First-principles data

formula	system	method	remark	result
amorphous SiO2 with 4.1 OH per nm²	reaction [C2H2N3]* + Mo(CO)6 → [C2H2N3]Mo(CO)5* + CO at a full inhibitor layer of 1,2,4-triazole (bound by triazole + OH* → C2H2N3* + H2O; 3.4 per nm²), 1.45 nm² cell, gas at 10 Pa	transition-state theory on r2SCAN+rVV10	not checked against measurements; an unconfirmed saddle; one patch of a glass that a learned potential made; the slab has a lower form; with estimated vibrations	base-10 logarithm of the per-site net rate in s⁻¹ at 150 °C, assuming no competing reactions -9.9; base-10 logarithm of the per-site net rate in s⁻¹ at 250 °C, assuming no competing reactions -7.9; base-10 logarithm of the per-site net rate in s⁻¹ at 350 °C, assuming no competing reactions -6.5
amorphous Si3N4 film surface with NH2 and NH site densities of 4.3 and 4.3 nm⁻², respectively	reaction NH2* + PhCOOH → C7H5O2* + NH3 (PhCOOH = benzoic acid), 1.16 nm² cell, gas at 10 Pa	transition-state theory on rev-vdW-DF2//r2SCAN+rVV10	this method missed its lab check on sticking probabilities; its edge-sharing tetrahedra may be unusually reactive; one patch of a glass that a learned potential made; the slab has a lower form	base-10 logarithm of the per-site net rate in s⁻¹ at 150 °C, assuming no competing reactions 0.2; base-10 logarithm of the per-site net rate in s⁻¹ at 250 °C, assuming no competing reactions -0.1; base-10 logarithm of the per-site net rate in s⁻¹ at 350 °C, assuming no competing reactions -0.3; base-10 logarithm of the per-site net rate in s⁻¹ at 450 °C, assuming no competing reactions -0.5